We ran Stillinger-Weber (force field) on HgZn3S2Se2 [Cm] (-0.75% uniaxial strain along [100]) and found that its cell volume per atom is 22.5 Å3/atom.